Computed values

divanadium hydride (V<sub>2</sub>H) (I4<sub>1</sub>/amd, no. 141) was studied in r2SCAN, where its ⟨V<sub>Bader</sub>⟩(V) equals 12.0 Å^3 and its ⟨V<sub>Bader</sub>⟩(H) equals 4.5 Å^3.
Mn<sub>4</sub>FeGa (C2/m, no. 12) was studied in r2SCAN, where its ⟨V<sub>Bader</sub>⟩(Mn) equals 12.7 Å^3, its ⟨V<sub>Bader</sub>⟩(Fe) equals 13.4 Å^3 and its ⟨V<sub>Bader</sub>⟩(Ga) equals 15.5 Å^3.
LiAuAl (P6<sub>3</sub>/mmc, no. 194) was studied in r2SCAN, where its ⟨V<sub>Bader</sub>⟩(Li) equals 3.5 Å^3, its ⟨V<sub>Bader</sub>⟩(Au) equals 34.2 Å^3 and its ⟨V<sub>Bader</sub>⟩(Al) equals 9.4 Å^3.
Y<sub>3</sub>Ir<sub>2</sub>PtIn<sub>3</sub> (P-62m, no. 189) was studied in r2SCAN, where its ⟨V<sub>Bader</sub>⟩(Y) equals 15.2 Å^3, its ⟨V<sub>Bader</sub>⟩(Ir) equals 29.3 Å^3, its ⟨V<sub>Bader</sub>⟩(Pt) equals 25.6 Å^3 and its ⟨V<sub>Bader</sub>⟩(In) equals 20.8 Å^3.